Computed values

Formula & Case & Method & Remark & Result \\
\hline
amorphous In-Ga oxide (In:Ga = 1:2) & Ga atom (with a share of the trapped electrons; neighbours O at 1.84, 1.89 and 1.94 Å; nearest metal In at 2.55 Å; 1.39 Å from the defect) at an O vacancy (charge 0; the missing O was bonded to 2 In and 1 Ga; nearest metals Ga at 1.4 Å, In at 2.1 Å, In at 2.5 Å, Ga at 2.9 Å and Ga at 3.3 Å) & r²SCAN & such values missed their lab check; a learned potential made the glass & nuclear quadrupole coupling constant C_Q of ⁷¹Ga -19.6 MHz; quadrupole asymmetry parameter η 0.26 \\
amorphous In-Ga-O with In:Ga = 1:1 & Ga atom (with a share of the trapped electrons; neighbours O at 1.88, 1.90 and 1.95 Å; nearest metal In at 2.70 Å; 4.09 Å from the defect) at interstitial H (charge -1; as a hydroxyl; nearest metals Ga at 2.3 Å, Ga at 2.5 Å, In at 2.6 Å, Ga at 2.6 Å and In at 2.9 Å) & HSE06 on r2SCAN geometries & such values missed their lab check; a learned potential made the glass; metals trap two of the electrons, and in HSE06 such forms are almost never as stable as charge +1; includes a lasting rearrangement of the glass & nuclear quadrupole coupling constant C_Q of ⁷¹Ga -15.0 MHz; quadrupole asymmetry parameter η 0.74 \\
a-InGaZnO (In:Ga:Zn = 3:1:1) & Ga atom (with a share of the trapped electrons; neighbours O at 1.84, 1.87 and 1.88 Å; nearest metal In at 2.60 Å; 2.95 Å from the defect) at an O vacancy holding one H (charge -1; as H on metal; the missing O was bonded to 3 In and 1 Zn; nearest metals In at 2.0 Å, Zn at 2.2 Å, In at 2.3 Å, In at 2.3 Å and Ga at 3.0 Å) & LAK on r2SCAN geometries & such values missed their lab check; a learned potential made the glass; it may ionize in a larger cell; metals trap two of the electrons, and in HSE06 such forms are almost never as stable as charge +1; includes a lasting rearrangement of the glass & nuclear quadrupole coupling constant C_Q of ⁷¹Ga -13.9 MHz; quadrupole asymmetry parameter η 0.11 \\
amorphous Ga-Zn-O with Ga:Zn = 2:1 & Ga atom (bonded to 4 O at 1.82 to 1.90 Å) (the 3rd highest in coupling of 4 such), defect-free, quenched sample 7 & LAK on r2SCAN geometries & such values missed their lab check; a learned potential made the glass & nuclear quadrupole coupling constant C_Q of ⁷¹Ga 13.0 MHz \\
amorphous Ga2O3 & Ga atom (bonded to 4 O; 3.80 Å from the defect) at an O vacancy holding two H (charge 0; as two H on metals; the missing O was bonded to 3 Ga; nearest metals Ga at 1.6 Å, Ga at 2.0 Å, Ga at 2.1 Å, Ga at 3.0 Å and Ga at 3.6 Å) & LAK on r2SCAN geometries & such values missed their lab check; a learned potential made the glass & nuclear quadrupole coupling constant C_Q of ⁷¹Ga 14.2 MHz \\
amorphous Ga-Zn-O with Ga:Zn = 5:1 & Ga atom (bonded to 5 O at 1.87 to 2.00 Å), defect-free, quenched sample 4 & LAK on r2SCAN geometries & such values missed their lab check; a learned potential made the glass; the sign means little, as η is near 1 & nuclear quadrupole coupling constant C_Q of ⁷¹Ga 7.5 MHz \\
a-InGaZnO (In:Ga:Zn = 1:4:1) & Ga atom (bonded to 5 O at 1.82 to 1.99 Å), defect-free, quenched sample 5 & r2SCAN with semicore states & such values missed their lab check; a learned potential made the glass; the sign means little, as η is near 1 & nuclear quadrupole coupling constant C_Q of ⁷¹Ga 17.7 MHz \\
amorphous Ga-Zn oxide (Ga:Zn = 1:5) & Ga atom (bonded to 4 O; 2.92 Å from the defect) at interstitial H (charge -1; as a hydroxyl; nearest metals Zn at 2.3 Å, Zn at 2.3 Å, Zn at 2.4 Å, Zn at 2.6 Å and Zn at 2.9 Å) & LAK on r2SCAN geometries & such values missed their lab check; a learned potential made the glass; it may ionize in a larger cell; metals trap two of the electrons, and in HSE06 such forms are almost never as stable as charge +1; includes a lasting rearrangement of the glass & nuclear quadrupole coupling constant C_Q of ⁷¹Ga 13.5 MHz \\
amorphous In-Ga oxide (In:Ga = 1:5) & Ga atom (bonded to 4 O; 3.67 Å from the defect) at an O vacancy with one H 3.0 Å away (charge -1; as H on metal; the missing O was bonded to 3 Ga; the metals nearest to the vacant site are Ga at 1.4 Å, Ga at 1.7 Å, Ga at 2.2 Å, Ga at 3.5 Å and Ga at 3.5 Å) & r²SCAN & such values missed their lab check; a learned potential made the glass; metals trap two of the electrons, and in HSE06 such forms are almost never as stable as charge +1; includes a lasting rearrangement of the glass & nuclear quadrupole coupling constant C_Q of ⁷¹Ga -12.4 MHz; quadrupole asymmetry parameter η 0.71 \\
a-InGaZnO (In:Ga:Zn = 2:3:1) & Ga atom (bonded to 4 O; 3.06 Å from the defect) at interstitial H (charge -1; as H on metal; nearest metals Ga at 1.7 Å, Zn at 1.8 Å, Ga at 2.7 Å, Ga at 3.1 Å and In at 3.2 Å) & LAK on r2SCAN geometries & such values missed their lab check; a learned potential made the glass; usually not the lowest form at this charge & nuclear quadrupole coupling constant C_Q of ⁷¹Ga 24.3 MHz \\
amorphous Ga-Zn-O with Ga:Zn = 1:1 & Ga atom (bonded to 4 O; 3.76 Å from the defect) at interstitial H (charge -1; as a hydroxyl; nearest metals Zn at 2.4 Å, Zn at 2.4 Å, Zn at 2.6 Å, Zn at 2.7 Å and Zn at 3.2 Å) & HSE06 on r2SCAN geometries & such values missed their lab check; a learned potential made the glass; metals trap two of the electrons; includes a lasting rearrangement of the glass & nuclear quadrupole coupling constant C_Q of ⁷¹Ga 27.8 MHz \\
a-InGaZnO (In:Ga:Zn = 10:1:1) & Ga atom (bonded to 4 O and 1 H; to 4 O without the defect; 1.64 Å from the defect) at an O vacancy holding two H (charge 0; as two H on metals; the missing O was bonded to 2 Ga and 1 Zn; nearest metals Ga at 1.6 Å, Ga at 2.1 Å, Zn at 2.1 Å, Ga at 3.2 Å and In at 3.5 Å) & LAK on r2SCAN geometries & such values missed their lab check; a learned potential made the glass; includes a lasting rearrangement of the glass & nuclear quadrupole coupling constant C_Q of ⁷¹Ga -11.2 MHz \\
amorphous In-Ga-Zn oxide (In:Ga:Zn = 1:2:1) & Ga atom (bonded to 5 O at 1.87 to 2.08 Å), defect-free, quenched sample 7 & r2SCAN with semicore states & such values missed their lab check; a learned potential made the glass & nuclear quadrupole coupling constant C_Q of ⁷¹Ga -20.8 MHz \\
a-InGaZnO (In:Ga:Zn = 2:1:3) & Ga atom (bonded to 4 O; 3.75 Å from the defect) at an O vacancy holding one H (charge +1; as H on metal; the missing O was bonded to 2 In and 1 Ga; nearest metals In at 2.1 Å, In at 2.3 Å, Ga at 2.7 Å, Zn at 3.0 Å and Ga at 3.2 Å) & LAK on r2SCAN geometries & such values missed their lab check; a learned potential made the glass; includes a lasting rearrangement of the glass & nuclear quadrupole coupling constant C_Q of ⁷¹Ga 13.7 MHz \\
amorphous In-Ga-O with In:Ga = 2:1 & Ga atom (bonded to 5 O; 3.91 Å from the defect) at an O vacancy holding one H (charge +1; as H on metal; the missing O was bonded to 2 In and 2 Ga; nearest metals Ga at 2.0 Å, In at 2.0 Å, In at 2.2 Å, Ga at 2.5 Å and Ga at 3.7 Å) & r²SCAN & such values missed their lab check; a learned potential made the glass & nuclear quadrupole coupling constant C_Q of ⁷¹Ga 13.8 MHz; quadrupole asymmetry parameter η 0.55 \\
a-InGaZnO (In:Ga:Zn = 1:1:2) & Ga atom (bonded to 4 O; 2.92 Å from the defect) at interstitial H (charge +1; as a hydroxyl; nearest metals Ga at 2.5 Å, In at 2.6 Å, In at 2.7 Å, Ga at 2.9 Å and Zn at 3.0 Å) & r²SCAN & such values missed their lab check; a learned potential made the glass; the sign means little, as η is near 1 & nuclear quadrupole coupling constant C_Q of ⁷¹Ga -11.3 MHz; quadrupole asymmetry parameter η 1 \\